* amorphous HfO2 bearing 6.7 OH groups per square nanometer, Br atom (bonded to Si; accepting an H bond from O; one of 3 alike) of intact adsorbed SiBr4, surface concentration Γ = 0.84 nm⁻²: PBEsol ΔSCF on r²SCAN+rVV10 geometries (remark: not checked against measurements; one small patch, and a learned potential made the glass; at best metastable, as a reacted form is lower) Br 3d5/2 core-level shift (CLS) from the line of Br bound to Si in gas-phase SiBr4 -3.49 eV
* alpha-quartz SiO2 (P3221), Ge substituting for Si complexed with an interstitial Cu atom (Ge_Si–Cu_i), most favourable atomic arrangement for each defect charge: HSE06 hybrid DFT (remark: not checked against measurements) charge-state transition level (+1/+2) referenced to the VBM 1.50 eV
* bare (10-10) surface of AlN, ordered monolayer of the carboxylic acid C8H8O2 (R-COOH → RCOO* + H*, R = benzyl, H* on a surface anion), 2.59 molecules/nm², 2 per cell: optB88-vdW on rev-vdW-DF2 geometries (remark: not checked against measurements) energy change per molecule on reaction of the gas with the uncoated surface (negative if energy is released) -5.28 eV
* RuOF4* dissociation to RuF4* + O* on B/Ru(0001) with 23.6 B atoms/nm², lateral cell area: 1.02 nm²: harmonic transition-state theory on RPBE//rev-vdW-DF2 (remark: it may split as it lands; the layer has a lower arrangement that the search missed; the surface itself rearranges; the layer rearranges into a higher form than its reference, and a lower one may exist; the search may have missed a lower arrangement of the layer; may be too fast, as any rise to the separated fragments isn't counted; further bonds break past the saddle) log₁₀ of the forward rate constant kf (s⁻¹) at 200 °C 11.2, log₁₀ of the forward rate constant kf (s⁻¹) at 300 °C 11.4, log₁₀ of the forward rate constant kf (s⁻¹) at 400 °C 11.6
* α-Al2O3(0001) (hydroxylated, bridging OH: 15.3 nm⁻²), band of the O-H stretch of weakly hydrogen-bonded OH bonded to two Al (2 modes per cell) at the reacting site before the step O-H* + (O)2MoF4* → (O)3MoF3* + HF (earlier: MoF6 binds at O-H and loses F as HF, then the grafted group loses F as HF to another O-H), A_cell = 1.4 nm²: rev-vdW-DF2 average length of the stretching bonds 0.973 angstrom
* monoclinic ZrO2 (P21/c), Hf substituting for Zr complexed with La substituting for Zr (HfZr–LaZr), charge 0, spin 1/2, about C1 symmetry, nucleus: O with 1 O at 2.11 Å, 3 Zr at 2.21 to 2.25 Å and 1 Hf at 2.50 Å, 2.11 Å from the atom with the most spin: r²SCAN on HSE06 geometries (remark: a lower, rearranged state exists) quadrupolar coupling constant χ of oxygen-17 -6.87 MHz, spin density integrated over the atom's Voronoi cell 0.445 electrons